DFT results

VCu7 (Fm-3m) by LDA (remark: doubtful: it includes the strain energy of another functional's geometry) => enthalpy of formation 0.19 eV atom⁻¹
BaAg2SnSe3Te (P1) by MS2 => calculated E_gap 0.40 eV
RuIr (P-3m1) by rev-vdW-DF2 => mean Fermi speed 5.151 10⁵ m/s
MgBeZn2Te4 (P3m1) by HSE06 => calculated minimum direct band gap 2.591 eV, direction-averaged hole mass mh (harmonic mean) 0.356 m₀
YAl5As5Se (P1) by vdW-DF3-opt2 => electronic density of states near the Fermi level (within about 0.4 eV) 0.192 states/eV per atom
Rh5Pt (P-62m) by HSE12s => calculated E_gap 0.00 eV
CdHg3S2TeSe (Imm2), Imm2 order with 100% unlike pairs by Stillinger-Weber (force field) => bulk modulus K 56 GPa
CuSnZn2O4 (P2/m) by MACE-MPA-0 (machine-learned potential) => Hill-averaged shear modulus GH 44.86 GPa, Young's modulus (Voigt–Reuss–Hill average) 119.4 GPa, Hill-averaged Poisson ratio 0.331, speed of sound (longitudinal, polycrystalline) 5.492 km/s, transverse acoustic velocity vT in polycrystalline form 2.759 km/s, ΘD (elastic) 389.0 K
PrAgAl3 (I4mm) by HSEsol => calculated E_gap 0.00 eV
TaNbPdTe6 (Cm) by HSE06 (remark: doubtful: it includes the strain energy of another functional's geometry) => enthalpy of formation -0.50 eV atom⁻¹
La2SbTe (Imma) by PBEsol => electronic density of states near the Fermi level (within about 0.4 eV) 0.456 states/eV per atom
Zr4AlIn (Cm) by HSE12s => calculated E_gap 0.00 eV
LuCuP2 (P4/nmm) by r2SCAN => crystal density 7.799 g/cc, mean NN distance 2.536 angstrom, lattice parameter a 3.654 angstrom, c lattice constant 9.582 angstrom, avg. 1NN shell distance (P site) 2.608 angstrom
Fe2Te3O12 (P2_1/c) by r2SCAN (remark: not the ground state) => crystal density 4.426 g/cc, mean NN distance 1.833 angstrom, lattice parameter a 8.903 angstrom, length of lattice vector b 9.334 angstrom, c lattice constant 15.08 angstrom, β angle of the conventional unit cell 124.7 degrees
TiGeO4 (I-4), (001) in-plane biaxial strain of -0.75% by r2SCAN => CBM effective mass 1.88 m₀
SrPdBr6 (R-3) by LDA => ΘD (elastic) 152.8 K